Calculated properties

Compound	Case	Method	Remark	Mean initial-state O 1s binding-energy shift (relative to the same atoms without the defect) [eV]
amorphous 2:1:2 indium-gallium-zinc oxide	13 non-hydroxyl O atoms (those within 4 Å of the defect) at interstitial H (charge +1; as a hydroxyl; nearest metals Ga at 2.3 Å, Zn at 2.4 Å, Ga at 2.5 Å, Ga at 2.9 Å and In at 3.3 Å)	r²SCAN	not checked against measurements; a learned potential made the glass; includes a lasting rearrangement of the glass; without the cell's charged background, about 0.2 eV higher per unit of positive charge	0.03